Simulation summary

LiZrRuBi (F-43m) by PBEsol (remark: doubtful) → static permittivity 37.2
K₂HfH₆ (P-62m, #189), +1.5% biaxial strain parallel to (0001) by r2SCAN → static permittivity 7.1
Ba₂La₂O₂Se₂S (C2/m, #12) by r2SCAN → static permittivity 15.0
Ba₂GeSiN₄ (I-4, #82) by r2SCAN+D3(BJ) → static permittivity 18.6
Sc₃In₂AlN₆ (P2/m, #10) by PBEsol (remark: doubtful) → static permittivity 48.5
Ra₃SrSe₄ (Cmmm, #65), fixed Ra₃SrS₄ cell by PBEsol → static permittivity 12.4
K₂NaN₉ (C2/m, #12) by r2SCAN → static permittivity 4.4
BeCd₂S₃ (Cmc2₁, #36) by PBEsol → static permittivity 9.4
CaCu₂SiS₄ (I-42m, #121), [100] axis strained uniaxially by +1.6% by PBEsol → static permittivity 10.9
CsKS (P4₂/mmc, #131) by PBEsol → static permittivity 8.4
Mg3Zn4Se7 (R3) by PBEsol → static permittivity 8.9
ZnCd₄SSe₄ (Imm2, #44) by PBEsol (remark: doubtful) → static permittivity 11.2